SrMgPt2Sn (space group I-4m2), neutral Pt vacancy, 25-atom cell / r2SCAN / DOS within ~0.4 eV of EF: 0.467 states/eV per atom
Co₄UB (space group P6/mmm, hexagonal) / PBEsol+SOC (remark: doubtful: the run may have ended in a false, metastable or unconverged electronic or spin state) / DOS within ~0.4 eV of EF: 1.432 states/eV per atom / maximum spin magnetic moment on a single atom: 0.011 Bohr magnetons
CdI2-type hafnium ditelluride, tin-for-hafnium substitution, 1 of 9 replaced / TM / DOS within ~0.4 eV of EF: 0.280 states/eV per atom
Zr₁₂HfMg₃ (space group P4/mmm, tetragonal) / HSE06 / DOS within ~0.4 eV of EF: 0.858 states/eV per atom
Ir₅Mo₄Mg (space group P4/mmm, tetragonal) / r2SCAN+SOC (remark: doubtful) / DOS within ~0.4 eV of EF: 0.630 states/eV per atom
Ag₃Pd₂Pt (space group P3̄m1, trigonal), copper-for-palladium substitution (next to 6 Ag and 6 Pd), 25% Cu substitution / PBEsol (remark: doubtful) / DOS within ~0.4 eV of EF: 0.498 states/eV per atom
PuSb (space group Fm-3m) / AM05 / DOS within ~0.4 eV of EF: 3.677 states/eV per atom / spin polarisation in the vicinity of the Fermi level: 94.66 % / maximum spin magnetic moment on a single atom: 4.991 Bohr magnetons [expt.: ordered moment 0.63 μB (for Pu)]
YPtAuIn (space group F-43m), Ni substituting for Au, 1 in 8 / PBEsol / DOS within ~0.4 eV of EF: 0.475 states/eV per atom
hexagonal tungsten mononitride (space group P6̄m2, hexagonal), boron-for-nitrogen substitution, 1 of 18 replaced / r2SCAN+rVV10 / DOS within ~0.4 eV of EF: 0.460 states/eV per atom
MoNbN₂ (space group Pmma, orthorhombic), neutral molybdenum vacancy, 32-atom simulation cell / PBEsol / DOS within ~0.4 eV of EF: 0.374 states/eV per atom
tungsten monoboride (space group C2/c, monoclinic), indium-for-tungsten substitution, 1 of 14 replaced / HSE06 / DOS within ~0.4 eV of EF: 0.298 states/eV per atom
Pt₃Ti₄ (space group R3̄, rhombohedral), molybdenum-for-titanium substitution (site 2 of 3), 1 of 16 replaced / r2SCAN / DOS within ~0.4 eV of EF: 0.854 states/eV per atom